Computed values

PbSi9 (R3m), at 4 GPa | PBE | volumetric strain -4.686 %
hexagonal Li6CSe (P-6m2), pressure: 3 GPa | r2SCAN | volumetric strain -6.625 %
rhombohedral platinum nickel silicide PtNi3Si4 (R3), pressure: 12 GPa | LDA | volumetric strain -5.005 %
BaSrO2 (P4/mmm), at 12 GPa | PBEsol | volumetric strain -10.52 %
InBN2 (R32), at 8 GPa | rev-vdW-DF2 | volumetric strain -10.73 %
TlPbI2Br (P4/mmm), at 6 GPa | PBEsol | volumetric strain -17.65 %
tetragonal strontium scandium lead oxide SrSc2PbO6 (P4/mmm), pressure: 6 GPa | PBEsol | volumetric strain -4.169 %
hexagonal zirconium(IV) carbide (P63/mmc), pressure: 10 GPa | r2SCAN | volumetric strain -3.991 %
beta-Sn (I41/amd), at 2 GPa | PBEsol | volumetric strain -3.210 %
tetragonal sodium scandium oxide NaScO2 (I41/amd), pressure: 4.5 GPa | PBEsol | volumetric strain -3.390 %
trigonal Ag-Cu-In compound Ag2CuIn (P3m1), pressure: 2 GPa | r2SCAN | volumetric strain -2.314 %
tetragonal arsenic(V) fluoride (I4/m), pressure: 0.5 GPa | PBE+D3(BJ) | volumetric strain -3.827 %
tetragonal ZnNiPCl (I-4m2), pressure: 3 GPa | PBE | volumetric strain -3.450 %
trigonal YHfZr3AlN2 (P3m1), pressure: 15 GPa | PBEsol | volumetric strain -9.774 %
geikielite (MgTiO3) (R-3), at 5 GPa | PBEsol | volumetric strain -2.697 %
AuGaSTe (R3m), at 0.5 GPa | PBE+D3(BJ) | volumetric strain -0.899 %
In2GaAlS6 (P-6m2), at 0.5 GPa | PBE | volumetric strain -0.660 %
tetragonal hafnium titanate (P-4m2), pressure: 6 GPa | r2SCAN | volumetric strain -2.953 %
trigonal Au-Ag-Cu-Al compound Au3Ag2Cu2Al2 (P3m1), pressure: 3 GPa | PBEsol | volumetric strain -1.979 %
CuSn2ZnO4 (P4mm), at 6 GPa | r2SCAN+rVV10 | volumetric strain -9.223 %
KLaTiO4 (P4/nmm), at 5 GPa | PBEsol | volumetric strain -4.204 %
rhombohedral aluminum hafnium zirconium carbide Al4HfZrC5 (R3m), pressure: 6 GPa | LDA | volumetric strain -2.758 %
Cd4Zn2S5Te (P3m1), at 2 GPa | PBE | volumetric strain -3.434 %
scheelite-type hafnium germanate, pressure: 5 GPa | r2SCAN | volumetric strain -1.974 %